Computed values

| crystal | system | functional | Bader net atomic charge on the reacting Ga atom, transition state [e] | Bader net atomic charge on the reacting N atom, transition state [e] |
|---|---|---|---|---|
| otherwise clean (10-10)-oriented GaN surface | reaction H* + H* → H2(g) (recombinative desorption) at two bonded surface atoms (Ga-H and N-H), 1.32 nm² cell | r2SCAN+rVV10 | 1.64 | -1.60 |